{"formula": "Cl occupying the oxygen site in a-InGaZnO4", "case": "where the host O had one 1.83 Å bond to Ga and three bonds to In of 2.11, 2.18 and 2.27 Å", "xc": "DD-PBE0", "remark": "a learned potential made the glass; not checked against measurements; one site in one model; a lower form of another sort isn't counted", "Fermi level, counted upwards from the conduction band minimum, at which the ion takes two electrons and parts into a neutral O vacancy and a distant ion (charge +1) [eV]": -0.79}
{"formula": "gaseous Y(C14H26NO2)3 (C14H26NO2 has SMILES COCCN=C(C=C([O-])C(C)(C)C)C(C)(C)C)", "case": "from the crystal with space group P21/c, 4 formula units per primitive cell, hypothetical packing copied from the Er analogue", "xc": "rev-vdW-DF2", "magnitude of the molecular dipole [D]": 3.00, "average Y–O bond length [Å]": 2.314, "average Y–N bond length [Å]": 2.449}
{"formula": "Mn on a Ru site at the Σ9 (221)[1-10] symmetric tilt grain boundary of CsCl-structured RuAl", "case": "solute concentration at the boundary of 1 atom/0.80 nm²", "xc": "DFT (r2SCAN)", "remark": "not checked against measurements", "segregation energy at the most stable site, relative to a substitutional site in bulk RuAl (negative = favorable segregation) [eV]": -0.35}
{"formula": "aqueous Ge(SiH3)3-SiH3 + NH2O⁻ reaction (Ge–Si cleavage, SiGe cluster model)", "case": "reactants plus 3 explicit H2O, etchant conc. 1 M, direct non-adduct route", "xc": "LC-ωPBE-D3(BJ)/SMD//B3LYP-D4", "remark": "this method missed its lab check; the change with temperature is unreliable; rough, as its top isn't a saddle; ωB97M-V's barriers for Ge and SiGe are far above those from measured etch rates", "base-10 logarithm of the per-bond Eyring rate in s⁻¹ at 80 °C and an etchant concentration of 1 mol L⁻¹": -12.3}
{"formula": "reaction Ti(C6H6)2* → Ti(cyclo[CCHCHCHCHCH])(C6H6)* + H* on Si-terminated C54-TiSi2(111) precovered with 5.5 I per nm²", "case": "1.82 nm² of surface per periodic cell", "xc": "harmonic transition-state theory on rev-vdW-DF2", "remark": "this method missed its lab check on clean surfaces' barriers; the barrier may be too low, as DFT didn't follow the whole path; may be too fast, as any rise to the separated fragments isn't counted", "log10(kf/s⁻¹) at 200 °C": 4.4, "log10(kf/s⁻¹) at 300 °C": 5.7, "log10(kf/s⁻¹) at 400 °C": 6.7}
{"formula": "a-SiO2 terminated by OH at an areal density of 4.1 nm⁻²", "case": "band of the Si-O stretch of O bonded to Hf and Si (mixed with the Si-O stretch of OH bonded to Si; the lower in wavenumber of 2 such; one mode per cell) at the reacting site before the step (O)2Hf(NEtMe)2* + H2O → (O)2Hf(NEtMe)(OH)* + HNEtMe (earlier: Hf(NEtMe)4 binds at O-H and loses NEtMe as HNEtMe, then the grafted group loses NEtMe as HNEtMe to another O-H), cell covering 1.5 square nanometres", "xc": "r²SCAN+rVV10", "remark": "such values missed their lab check in r2SCAN+rVV10; one small patch, and a learned potential made the glass", "harmonic vibrational wavenumber ν̃ [cm-1]": 999}
{"formula": "ZrSiO4", "sg": "I41/amd", "case": "N on O's site, net spin 1 μB at charge +2 and 0 μB at charge +1, in a metastable form at charge +1", "xc": "DFT (r2SCAN)", "remark": "one charge is never the lowest (negative U); the same atoms are lower as another defect", "mass-weighted displacement ΔQ between charge states +2 and +1 [amu^½ Å]": 1.77, "peak atomic displacement for the +2/+1 charge-state pair [Å]": 0.12}
{"formula": "Cu(111) slab with a single Nb-for-Cu substitution at 2.1 Å depth", "xc": "BEEF-vdW on rescaled rev-vdW-DF2 geometries", "remark": "the same calculation in rev-vdW-DF2 missed its lab check on pure metals", "E_f(Nb_Cu) with respect to solid Nb and Cu [eV]": 1.31, "segregation energy ΔE_seg referenced to a like site 4.1 Å beneath the surface (negative values favour this site) [eV]": 0.06}
{"formula": "Ru", "sg": "P6_3/mmc", "case": "random distribution of Zn on the Ru sublattice, concentration of 12.0 per 100 host sites", "xc": "DFT (PBEsol)", "typical nearest-neighbour Zn–Zn separation [Å]": 2.66, "typical separation of Zn from its nearest Ru neighbour [Å]": 2.63, "typical nearest-neighbour Ru–Ru separation [Å]": 2.60}
{"formula": "tetragonal ZrO2 in P42/nmc with La at 3.12% and Sc at 3.12% of the cation sites and O vacancies at 1.56% of the O sites for charge neutrality", "case": "unstressed, disorder represented by a single Zr30LaScO63 quasirandom cell", "xc": "HSE06 on r²SCAN+rVV10 geometries", "remark": "not checked against measurements", "theoretical band gap (counting any defect levels) [eV]": 5.57}
{"formula": "vapor-phase ligand metathesis of TaH3(CH3O)2 with SiH4 giving TaH4(CH3O) and SiH3OCH3", "xc": "r²SCAN-D4//ωB97X-D3(BJ)", "remark": "not checked against measurements", "enthalpy change of the reaction at 298 K [kJ/mol]": 128.2}
{"formula": "the aqueous equilibrium [Cu(NO3)2(H2O)2]⁻ + NO3⁻ ⇌ [Cu(NO3)3]²⁻ + 2 H2O", "case": "ligand, in any protonation state: nitrate", "xc": "LC-ωPBE-D3(BJ)/SMD//B3LYP-D4 with no outer waters", "remark": "the same calculation in ωB97M-V/SMD missed its lab check; the method's mean absolute error on like measurements is 10.4 log units", "decadic logarithm of the complexation constant at 25 °C": 0.9}
{"formula": "clean Pt(111)", "case": "reaction Me* + H* → CH4 (ligand's removal by adsorbed hydrogen; following CH4 → Me* + H*), cell cross-section 1.07 nm² parallel to the surface", "xc": "transition-state theory on RPBE//r²SCAN+rVV10", "remark": "not checked against measurements; its electronic state is in doubt", "log10 of the rate constant in s⁻¹ at 100 °C": 2.4, "log10 of the rate constant in s⁻¹ at 200 °C": 4.7, "log10 of the rate constant in s⁻¹ at 300 °C": 6.2, "log10 of the rate constant in s⁻¹ at 400 °C": 7.3}
{"formula": "O vacancy near the interface of orthorhombic HfO2(100) on amorphous SiO2", "case": "located 0.3 Å inside the orthorhombic HfO2 layer from interface 1", "xc": "hybrid DFT (HSE06)", "remark": "one site in one model; a metastable level; includes a wider rearrangement of the stack; this method missed its lab check", "ε(+2/+1) above the valence band of orthorhombic-phase HfO2 [eV]": 4.78, "ε(+1/0) above the valence band of orthorhombic-phase HfO2 [eV]": 2.86}
{"formula": "Al(iPr-amd)(C2H5) adsorbed on Al/Cu-terminated θ-CuAl2(101)", "case": "iPr-amd: N,N'-diisopropylacetamidinate", "xc": "optB88-vdW//rev-vdW-DF2", "remark": "the same calculation in rev-vdW-DF2 missed its lab check", "formation energy ΔEf with respect to solid aluminum and gaseous CH4, NH3 and H2 [eV]": 5.26}
{"formula": "ScF3(100) (5-fold-coordinated site)", "case": "top Sc atom (originally bonded to 5 F) carrying 2 SCH3 (the surface has 2 F fewer), simulation cell with a 1.62 nm² cross-section parallel to the surface", "xc": "r²SCAN+rVV10", "remark": "a state may be metastable; includes a rearrangement of the surface", "Bader charge q of the scandium atom [e]": 2.10, "total ligand charge by Bader partitioning [e]": -1.17, "outward relaxation of the Sc atom [Å]": 0.10, "bond length from the Sc atom to its nearest bonded surface atom [Å]": 1.96, "number of bonds still linking the Sc atom to the surface": 3}
{"formula": "F⁻/NH4⁺ attack on the Si–O bond of Si(NH2)(OH)2–OSiH3 (SiON cluster model) in water", "case": "1 M pre-complexed etchant, +3 explicit H2O, associative route", "xc": "LC-ωPBE-D3(BJ)/SMD//B3LYP-D4", "remark": "this method missed its lab check", "ΔG(separated reactants → reactant complex) at 25 °C [kJ/mol]": 18.1, "Gibbs free energy of the first transition state (Si-F bond formation) relative to the separated reactants at 25 °C [kJ/mol]": 37.9, "Gibbs free energy change for forming the intermediate adduct from the separated reactants at 25 °C [kJ/mol]": 25.3, "Gibbs energy of the Si–O cleavage transition state (TS2) at 25 °C measured from the reactants at infinite separation [kJ/mol]": 63.0, "ΔG of the product complex vs. separated reactants (25 °C) [kJ/mol]": 4.5}
{"formula": "Si dangling bond with three O back-bonds plus an added H atom near the interface between SiO2 and Si(110), model 2", "case": "3.5 Å into the a-SiO2 from interface 1", "xc": "HISS", "remark": "one site in one model; a lower structure may be missing; the same calculation in HSE06 missed its lab check", "ΔE_pass (molecular H2 reference, EF at Si midgap, negative if exothermic) [eV]": -1.74}
{"formula": "the reaction HCOOH* → HCOO* + H* on Mo(110) precovered with 2.3 (EtCp) per nm²", "case": "1.75 nm² cell", "xc": "rev-vdW-DF2", "remark": "this method missed its lab check on clean surfaces' barriers; any barrier to entering the layer is left out", "TS energy vs. gas-phase reactant [eV]": -1.08}
{"formula": "Al(Me-amd)Cl2* on Al-terminated Ni2Al3(10-11)", "case": "Me-amd: N,N'-dimethylacetamidinate", "xc": "rev-vdW-DF2", "remark": "this method missed its lab check on binding energies", "G_ads (harmonic), 10 Pa, 200 °C [eV]": -1.00, "G_ads (harmonic), 10 Pa, 300 °C [eV]": -0.64, "G_ads (harmonic), 10 Pa, 400 °C [eV]": -0.29}
{"formula": "amorphous Ga-Zn-O with Ga:Zn = 1:1", "case": "O atom (bonded to 2 Ga and 1 Zn; 2.89 Å from the defect) at an O vacancy holding two H (charge +2; as one H on metal and a hydroxyl; the missing O was bonded to 2 Ga and 1 Zn; nearest metals Zn at 1.7 Å, Ga at 1.8 Å, Ga at 3.0 Å, Ga at 3.1 Å and Ga at 3.6 Å)", "xc": "HSE06 on r²SCAN geometries", "remark": "such values missed their lab check; a learned potential made the glass; includes a lasting rearrangement of the glass", "¹⁷O quadrupolar coupling constant C_Q [MHz]": 5.86}
{"formula": "otherwise H-covered 4H-SiC(0001) with bilayer steps", "case": "reaction GeH4(g) → GeH3* + H* (dissociative adsorption) at two neighbouring atoms of a step's edge (bare C and bare C), 2.62 nm² cell", "xc": "HSE06-D3(BJ)//r²SCAN+rVV10", "remark": "r2SCAN+rVV10 missed its lab check on barriers; a spin crossing wasn't calculated; its electronic state is in doubt; the saddle covers only part of the step", "Ea from the adsorbed state [eV]": 0.08, "transition state energy with respect to the isolated reactants [eV]": -0.25, "reverse activation energy [eV]": 3.77, "overall energy barrier (largest rise from any state to a later one) [eV]": 0.08}
{"formula": "gaseous Sc(C12H19N2)(C5H5)2 (C12H19N2 has SMILES CC(C)N=C([N-]C(C)C)C1=CC=CC1)", "case": "from the crystal with space group P21/c, 4 formula units per primitive cell, hypothetical packing copied from the Y analogue", "xc": "rev-vdW-DF2", "magnitude of the molecular dipole [D]": 2.39, "average Sc–N bond length [Å]": 2.199, "average Sc–C bond length [Å]": 2.507}
{"formula": "a-HfO2/a-InGaZnO4 stack", "case": "Hf atom (bonded to 5 O at 1.94 to 2.12 Å; 2.4 Å from the defect's centre; 1.2 Å into the amorphous HfO2 from the interface) at an O vacancy (charge +2; 1.8 Å into the amorphous HfO2 from the interface) in a stack", "xc": "HSE06 ΔSCF", "remark": "atoms' shifts narrowly missed their lab check; one small model of the interface; the frozen core made Hf's shifts 21% too large in test molecules", "Hf 4f core-level shift relative to the same atom in the defect-free structure [eV]": 0.61}